Calculated properties

Crystal  Symmetry  System  Theory  Calculated band gap [eV]
InScAl3N5  R3m  +2.4% uniaxial strain along [0001]  GGA-PBEsol  1.33
Sr2Ni2GaGe  P4mm  -  HSE  0.00
orthorhombic Ca₄MgTe₅  #71  -1% biaxial strain in the (001) plane  LDA  1.43
monoclinic ordered Ga₀.₆Al₀.₄As₀.₆P₀.₄  #8  +1.5% shear strain between [001] and [010]  HSE  2.03
rhombohedral CaSc₂ZrO₆  #146  +3.6% shear strain between [11-20] and [0001]  HSE  6.07
monoclinic Ca₅B₃O₉F  #8  -  r²SCAN  4.90
MgNbZnNi  F-43m  -  HSEsol  0.00
trigonal Ti₃VC₂As₂  #156  on the lattice of Ti3VC2Sb2  LDA  0.00